Simulation summary

GGA-PBEsol gives the band of the O-H stretch of hydrogen-bonded OH bonded to Si (the higher in wavenumber of 2 such; one mode per cell) at the reacting site after the step Si-O-H* + HfCl4 → Si-O-HfCl3* + HCl (earlier: SiCl4 binds at O-H and loses Cl as HCl, then H2O replaces the grafted group's Cl with OH, releasing HCl (three times)) on α-cristobalite SiO2(101) slab bearing 4.9 single silanols (≡Si-OH) per square nanometer of surface (slab model with a cell area of 1.6 nm²) (remark: such values missed their lab check in r2SCAN+rVV10; the product may have lower forms) a ν̃_harm of 3244 cm-1.